{"formula": "dissociative (e,2e) reaction of gas-phase SiClBr leading to neutral SiBr and the Cl⁺ ion", "xc": "CCSD(T)//ωB97X-D3(BJ)", "remark": "not checked against measurements", "reaction threshold energy from thermochemistry at 0 K [eV]": 17.24}